Simulation summary

Crystal & Space group & System & Theory & Remark & Result & measured \\
\hline
fayalite (ferrous orthosilicate) & - & - & r²SCAN & - & largest site-resolved magnetic moment 3.42 μ_B; spontaneous magnetization 0.00 T; energy of the lowest non-ferromagnetic order relative to the ferromagnetic state -23.7 meV per magnetic atom & ordered moment = 3.9 μB (olivine, for Fe, Fe II site, neutron diffraction) \\
Co1 Mg1 Ni1(001) surface & Amm2 & - & r²SCAN & - & energy of oxygen adsorption with the regularized-restored SCAN (r²SCAN) functional -1.441 eV & - \\
Br2 Cd1 Cl2 Tl2 & Ama2 & - & G₀W₀@r2SCAN (with r2SCAN's spin-orbit coupling added) & - & calculated direct bandgap Eg,dir (G0W0 with SOC) 4.52 eV; calculated difference between the direct and fundamental band gaps (G0W0+SOC) 0.04 eV & - \\
silver subfluoride (Ag2F) & P-3m1 & (01-12) surface & r2SCAN+rVV10 & - & E_vac − EF 4.97 eV & - \\
Bi2 O10 Se3 & C2/c & - & r2SCAN+rVV10 & - & incompressibility 43 GPa & - \\
Hf7 Nb1 O16 & P1 & - & r²SCAN & the magnetic order is undecided & largest site-resolved magnetic moment 0.47 μ_B; spontaneous magnetization 0.04 T; energy of the lowest non-ferromagnetic order relative to the ferromagnetic state 0.0 meV per magnetic atom & - \\
Al2 S8 Zn5 & C2 & - & r²SCAN & - & net magnetic moment μ 0.00 μB per atom & - \\
germanium(IV) sulfide (GeS2) & P42/nmc & - & r2SCAN+rVV10 & - & incompressibility 35 GPa & GeS2 (amorphous): bulk modulus = 13.5 GPa \\
Fe2 Ni3 & I4/mmm & - & r²SCAN & - & incompressibility 201 GPa & - \\
Na1 Sc1 Te2 & R-3m & - & r2SCAN+rVV10 & - & crystal density 4.72 g cm⁻³; decomposition energy (negative if stable) -95 meV per atom; cohesive energy per atom 4.00 eV per atom & - \\
In31 S32 Te16 Zr1(001) surface & Cm & - & r2SCAN+rVV10 & - & E_surf 0.49 J m-2 & - \\
Cd4 S1 Se2 Te1 & I-42m & - & HSE & - & volume 29.5 A^3/atom & - \\
O5 V1 Y2 & C2/c & - & r2SCAN+U & the magnetic order is undecided & largest site-resolved magnetic moment 0.71 μ_B; spontaneous magnetization 0.10 T; energy of the lowest non-ferromagnetic order relative to the ferromagnetic state 0.0 meV per magnetic atom & - \\
inverse perovskite Sr3PbO & - & - & r2SCAN+rVV10 & - & crystal density 5.94 g cm⁻³; decomposition energy (negative if stable) -56 meV per atom; cohesive energy per atom 4.06 eV per atom & - \\
Sr4Hf3TiO12 & P-1 & neutral Hf vacancy & r²SCAN & - & change in total cell magnetization due to one vacancy 0.00 μ_B & - \\
Hf1 Pa1 Tc2(211) surface & Fm-3m & - & r2SCAN+rVV10 & - & E_surf 2.16 J m-2 & - \\
O4 Pt1 Sm2 & Cmce & - & r²SCAN & - & G 29 GPa; Young's modulus (Y) 82 GPa & - \\
Cu3 Si2 & R-3m & - & r²SCAN & - & net magnetic moment μ 0.00 μB per atom & - \\
SrLaGa4 & P6/mmm & - & revTPSS & - & net magnetic moment μ 0.00 μB per atom & - \\
Cd1 Mg1 O4 Pb1 & Imma & - & r²SCAN & - & incompressibility 125 GPa & - \\
Ba1 F6 Mg2(101) surface & P4/mmm & - & r²SCAN & - & ionization potential 8.62 eV & - \\
MgHgO2 & R-3m & Mn on Mg's site & the study of a defect in HSE06 (with r2SCAN's lattice and size correction) & - & EC − ED (HSE06) 1.03 eV; ionisation energy of the defect's deepest level with respect to the nearer band edge (HSE06) 1.04 eV & - \\
KAsS2 & P1 & no spin & r²SCAN & - & enthalpy of formation -0.77 eV per atom & - \\
Ag3 Ca2 Zn1 & Cm & - & r²SCAN & - & volume 22.4 A^3/atom & - \\
HfMoNi6 & P-6m2 & - & r²SCAN & - & crystal density 10.80 g cm⁻³; decomposition energy (negative if stable) 41 meV per atom; cohesive energy per atom 5.23 eV per atom; electronic DOS g(EF) 0.62 per eV per atom & - \\
Fe2 Ge2 Nd1(103) surface & I4/mmm & - & RPBE & - & ΔE_COOH* (RPBE) -0.92 eV; ΔE_HCOO* (RPBE) -2.01 eV; E_ads(COOH) − E_ads(HCOO) (RPBE) 1.088 eV & - \\
Y3Ni13B2 & P6/mmm & - & r²SCAN & - & volume 12.5 A^3/atom & - \\
Cd1 Cu2 S3 Se1 Sn1 & Cm & - & r²SCAN & - & r2SCAN electronic dielectric constant 10.83 & - \\
rock-salt lanthanum monoxide & Fm-3m & - & r²SCAN & - & G 66 GPa; Young's modulus (Y) 170 GPa & - \\
Al1 In2 Sb3(100) surface & I-4m2 & - & r²SCAN & - & E_surf 0.50 J m-2 & - \\
La4 N4 Sc1 & I4/m & - & r²SCAN & the magnetic order is undecided & largest site-resolved magnetic moment 0.02 μ_B; spontaneous magnetization 0.04 T; spin polarization ratio at the Fermi energy (absolute value) 23 % & - \\
Ge1 Mg1 Na2 Te4 & I-42m & neutral tellurium vacancy defect, tellurium chemical potential at its upper limit & r²SCAN & - & defect formation enthalpy ΔHf 1.26 eV & - \\